## molybdenite (moly disulfide) (No. 194), interstitial H paired with a substitutional Se impurity at the S site, 2H polytype, at the measured lattice, charge -1, atom: S with 1 H at 1.44 Å and 3 Mo at 2.43 to 2.73 Å, 1.4 Å from the defect
HSE06 ΔSCF on r2SCAN geometries results
remark: such values missed their lab check, which had only other elements
ΔE_B(S 2p) relative to the perfect crystal: 0.05 eV